{"formula": "Sc2Ag2Cu2MgIn", "sg": "P-4m2", "case": "on the lattice of Sc2Ag2Cu2InGa", "xc": "r2SCAN", "average nearest-neighbour interatomic distance [Å]": 2.781, "mean distance between the magnesium site and the 8 closest atoms [Å]": 2.770}
{"formula": "MnCu3Te4", "sg": "P-43m", "xc": "HSE06", "remark": "doubtful: it includes the strain energy of another functional's geometry", "ΔH_f [eV/atom]": -0.16}
{"formula": "Ta4Mo3", "sg": "C2/m", "xc": "r2SCAN", "ΔH_f [eV/atom]": -0.17}
{"formula": "alpha-silver aluminum oxide", "case": "uniaxial [11-20] strain of -1.5%", "xc": "PBEsol", "computed minimum direct energy gap [eV]": 2.765}